Compound  Symmetry  Method  Bulk modulus [GPa]
Cu2CdGeS2Te2  Fmm2  PET-MAD-S 1.6+D3(BJ) (machine-learned potential)  62
Ru2CuAl3  P4/mmm  PBEsol  183
Y3In3ZrTe8  R-3m  PBEsol  28
Ti3AlN2 MAX phase  -  SevenNet-l3i5 (machine-learned potential)  194
LaNiGe  P63/mmc  PET-OMat-S (machine-learned potential)  83
CBrN  R3m  r2SCAN+D3(BJ)  11
Y3Sb2Se  Immm  r2SCAN  69
CaAgAs  P-6m2  LDA  66